Calculated properties

- Mo4Se5S3 (Cm), freestanding sheet, 2 layers: r2SCAN+D3(BJ) cleaving energy 0.4 J/m²
- 1T-SnSSe, freestanding sheet, 2 layers: PBE+D3(BJ) cleaving energy 0.4 J/m²
- hexagonal GaTe (P63/mmc), sheet, 2 layers: r2SCAN+D3(BJ) cleaving energy 0.3 J/m²
- H4SnN2F2 (C2/m), freestanding sheet, 1 layer: r2SCAN+D3(BJ) cleaving energy 0.5 J/m²
- CaCdBr4 (P2/m), freestanding sheet, 3 layers: r2SCAN+D3(BJ)-ATM cleaving energy 0.2 J/m²
- Ga2TeSe (P3m1), freestanding sheet, 3 layers: DFT (LDA) cleaving energy 0.2 J/m²
- GaS (R-3m), freestanding sheet, 3 layers: CHGNet 0.3.0+D3(BJ) (machine-learned potential) cleaving energy 0.4 J/m²
- SnPb3O4 (I4mm), freestanding sheet, 1 layer: rev-vdW-DF2 cleaving energy 0.3 J/m²
- BiSb3Se4Te2 (Pm), sheet, 1 layer: r2SCAN+D3(BJ) cleaving energy 0.3 J/m²
- SbNbS4 (P2/m), freestanding sheet, 1 layer: PBE+D3(BJ) cleaving energy 0.4 J/m²
- 4H-SnSe2 (P63mc), sheet, 3 layers: CHGNet 0.3.0+D3(BJ) (machine-learned potential) cleaving energy 0.4 J/m²
- NbWS4 (Cm), sheet, 2 layers: optB88-vdW cleaving energy 0.5 J/m²